Calculations on oxygen vacancy with 2 incorporated fluorine atoms near the interface of amorphous La₂O₃ on amorphous SiO₂ (in the amorphous La₂O₃, 1.8 Å away from interface 1) with TASK (remark: one site in one model; a metastable level in HSE06; includes a wider rearrangement of the stack; involves a charge at which the stack's own anions bond to each other; the same calculation in HSE06 missed its lab check) yield a transition level above valence band of amorphous La2O3 (+2/+1) of 1.10 eV.